Simulation summary

| formula | symmetry | system | functional | remark | result |
|---|---|---|---|---|---|
| tetragonal Rb2NaMnF6 | #139 | - | r2SCAN+U | - | incompressibility 47 GPa |
| orthorhombic Au5CdAl2 | #71 | - | DFT (r2SCAN) | - | E_f -0.3 eV/atom |
| (0001) rhombohedral Y3MoO6 surface | #148 | - | r2SCAN+U | may be polar | γ_surf 1.4 J m⁻² |
| orthorhombic CdZn4O5 | #36 | - | r2SCAN, of the electrons alone, at long wavelengths | - | birefringence 0.011; refractive index (RI) 2.197 |
| orthorhombic La2Ti2O7 | #36 | - | r2SCAN with independent particles and HSE06's gap | - | Vd 29.7; spread of the absorption onset energy E_onset between polarisations 0.12 eV; independent-particle electronic dielectric constant 4.69; theoretical maximum solar cell efficiency for a film 500 nm thick 0.0 %; absorption coefficient at 589 nm 0.00 per μm |
| hexagonal SrTa4O11 | #182 | - | r2SCAN+rVV10 | - | E_f -3.3 eV/atom |
| rhombohedral PtTe | #166 | - | linear response in r2SCAN | - | EPC constant λ calculated with r2SCAN 0.42 |
| (010) orthorhombic Cd3AsCl3 surface | #62 | - | r2SCAN+rVV10 | perhaps lowered by a distortion | γ_surf 0.4 J m⁻² |
| cubic HfNi12Zn3 | #229 | - | DFT-PBEsol | - | mass density 9.91 g/cm^3; decomposition energy ΔEd (compound minus competing phases) 20 meV/atom; DOS at EF 0.83 per eV per atom |
| rhombohedral Mn2Ru4GaGe | #166 | - | DFT (r2SCAN) | - | incompressibility 231 GPa |
| WTeSe | C2/m | - | r2SCAN+rVV10 | - | mass density 9.03 g/cm^3; decomposition energy ΔEd (compound minus competing phases) 16 meV/atom; atomization energy per atom 4.88 eV/atom; DOS at EF 0.23 per eV per atom |
| orthorhombic Li2SnTeO6 | #34 | - | TASK | - | theoretical offset of the lowest direct gap above the band gap from the TASK meta-GGA 0.00 eV |
| NaPb2BiO6 | R3 | gap: G0W0, wavelength: 633, pitch: 285, height: 316 | Meep, on r2SCAN with the gap of G₀W₀@r2SCAN | - | efficiency of one zone of a flat lens at a wavelength of 633 nm 78 % |
| monoclinic PTeS3 | #11 | - | r2SCAN+rVV10 | - | theoretical bandgap 0.0 eV |
| La4CoSn8 | Pmm2 | - | DFT (r2SCAN) | - | mass density 7.05 g/cm^3; decomposition energy ΔEd (compound minus competing phases) 17 meV/atom; atomization energy per atom 4.23 eV/atom; DOS at EF 0.40 per eV per atom |
| tetragonal CuZn2AlSe4 | #121 | - | hybrid DFT (HSE06) | - | theoretical minimum direct band gap 2.30 eV; theoretical band gap with SOC 2.23 eV |
| (131) monoclinic LiNd2S3 surface | #12 | - | DFT (r2SCAN) | - | γ_surf 0.5 J m⁻² |
| tetragonal Ta4Ir5 | #139 | - | DFT (r2SCAN) | - | mass density 19.72 g/cm^3; decomposition energy ΔEd (compound minus competing phases) 34 meV/atom; atomization energy per atom 8.14 eV/atom; DOS at EF 0.61 per eV per atom |
| (001) tetragonal ScCoGa5 surface | #123 | non-spin-polarized | DFT (r2SCAN) | - | γ_surf 1.2 J m⁻² |
| monoclinic CaCuGe2O6 | #15 | - | HSE06, on the structure from r2SCAN+U | - | ε_inf 3.43 |
| CuMgGaTe3 | Cm | - | DD-r2SCANH with spin-orbit coupling | - | theoretical bandgap 1.1 eV |
| In8SbAs7 | F-43m | - | DFT (r2SCAN) | - | incompressibility 55 GPa |
| monoclinic RhZn6 | #15 | - | vdW-DF-cx | - | total magnetic moment per atom 0.0 μ_B/atom |
| MgIn2S4 | Imma | - | r2SCAN+rVV10 | - | mean refractive index change per unit pressure -7.07 10⁻³ per GPa; maximum stress-optic coefficient 27.43 per TPa; maximum acousto-optic figure of merit M2 for longitudinal waves 9.90 10⁻¹⁵ s³/kg; Brillouin figure (n⁷p²/ρv)_max 162.4 10⁻⁹ m² s/kg |